The reaction CoCp2 → Co(C5H5)* + C5H5* (CoCp2 = bis(cyclopentadienyl)cobalt) on amorphous HfO₂ with 6.7 OH/nm² (supercell area of 1.19 nm²) was studied in r2SCAN+rVV10 (remark: a structure isn't fully relaxed; its electronic state is in doubt; one patch of a glass that a learned potential made), where its Co–O bond length of the newly formed bond in the product equals 2.01 Å and its C–Hf bond length of the newly formed bond in the product equals 2.49 Å.
The reaction Hf(NEtMe)4 → C12H31HfN4* + H* (by C-H scission; Hf(NEtMe)4 = tetrakis(ethylmethylamido)hafnium) at a full inhibitor layer of aniline (bound by aniline → C6H6N* + ½ H2; 2.7 per nm²) on bare W(110) surface (1.48 nm² surface unit cell, gas-phase pressure of 10 Pa) was studied in transition-state theory on rev-vdW-DF2//r2SCAN+rVV10 (remark: not checked against measurements; with estimated vibrations), where its log k (base 10, k in s⁻¹) for the surface reaction from the adsorbed state at 250 °C equals 1.8.
Bis(ethylcyclopentadienyl)ruthenium adsorbed on a full inhibitor layer of (tert-butyl)(dimethylamino)dimethylsilane (bound by SiMe2(tBu)(NMe2) + H* → SiC6H15* + C2H7N; 2.1 per nm²), less one molecule per cell, on amorphous SiO₂ with 4.1 OH/nm² (supercell area of 1.45 nm²) was studied in ωB97M-V//r2SCAN+rVV10 (remark: not checked against measurements; one patch of a glass that a learned potential made; the slab has a lower form), where its non-dissociative adsorption energy (negative if bound) equals -1.06 eV.
Diethylzinc adsorbed on a full inhibitor layer of butanethiol (bound by BuSH → C4H9S* + ½ H2; 5.6 per nm²) on bare (100) face of TiN (supercell area of 1.78 nm²) was studied in r2SCAN+rVV10 (remark: its electronic state is in doubt; the reference layer relaxed to a lower form), where its d_min(Zn_molecule–H_inhibitor) equals 2.52 Å, its precursor Zn height above the top non-hydrogen atom of the undisturbed layer equals 2.5 Å and its net molecular charge in the adsorbed state (Bader partitioning) equals 0.00 e.
Within rev-vdW-DF2//r2SCAN+rVV10, tricarbonyl(trimethylenemethane)ruthenium adsorbed on a full inhibitor layer of (dimethylamino)dimethyl(octyl)silane (bound by SiMe2(nOct)(NMe2) → SiC12H28N* + ½ H2; 1.9 per nm²), less one molecule per cell, on bare Ru(0001) surface (supercell area of 1.57 nm²) (remark: not checked against measurements; it binds more strongly between the inhibitors; the reference layer relaxed to a lower form) is found to have a non-dissociative adsorption energy (negative if bound) of -0.35 eV.
Within r2SCAN+rVV10, the reaction HfCl4 → HfCl3* + Cl* at a full inhibitor layer of diethyl disulfide (bound by Et2S2 → 2 C2H5S*; 2.7 per nm²), less one molecule per cell, on bare Cu(111) (1.48 nm² cell) (remark: the inhibitors move aside, over an unknown barrier; the reference layer relaxed to a lower form) is found to have an interatomic distance between the reacting hafnium and chlorine atoms at the transition state of 3.36 Å, an interatomic distance between the reacting hafnium and copper atoms at the transition state of 3.01 Å and an interatomic distance between the reacting chlorine and copper atoms at the transition state of 2.30 Å.